| compound | symmetry | functional | result |
|---|---|---|---|
| Ac₄NiAl₃O₁₂ | I4/mmm, no. 139 | r2SCAN+U | computed band gap including spin-orbit coupling 0.60 eV |
| Ba₃GeI₂ | Fddd, no. 70 | r2SCAN+rVV10 | splitting of the top two valence bands 0.00 eV |
| 1212-type TlBa₂YCu₂O₇ | - | r2SCAN+U | Vzz at the Tl nucleus -55.8 ×10²¹ V/m²; quadrupole asymmetry parameter for thallium 0.00; Vzz at the Ba nucleus -6.47 ×10²¹ V/m²; quadrupole asymmetry parameter for barium 0.00; magnitude of e²qQ/h at the Ba site 36.9 MHz; highest nuclear quadrupole resonance frequency of barium 18.5 MHz |
| MgCrPuO₆ | P3̄1c, no. 163 | r2SCAN+U | cell volume per atom 11.0 Å³ per atom |
| TiCoNiIn | F4̄3m, no. 216 | r2SCAN meta-GGA | CIELAB lightness 73; color coordinate a* 11; CIELAB b* (+ yellow, − blue) -7; CIELAB chroma 13 |
| Rb₃Ce₂InSe₆ | C2/m, no. 12 | r2SCAN+rVV10 | magnetization M 0.17 μ_B/atom |
| NiRhIr | Imm2, no. 44 | r2SCAN meta-GGA | (ρλ)_max (worst transport axis) 6.46 ×10⁻¹⁶ Ω m² |
| Pr₆Fe₁₃Ge | I4/mcm, no. 140 | r2SCAN meta-GGA | nearest-neighbour Fe–Fe distance 2.43 angstrom; dNN(Pr–Fe) 3.06 angstrom; dNN(Pr–Ge) 3.26 angstrom |